{"compound": "H2O on ruthenium(0001) with a chd precoverage of 1.9 per nm²", "system": "1.59 nm² cell, chd: 1,3-cyclohexadiene", "method": "rev-vdW-DF2", "minimum bond length from adsorbed-species oxygen to surface ruthenium [Å]": 2.39, "r(O–H) within the adsorbate [Å]": 0.99}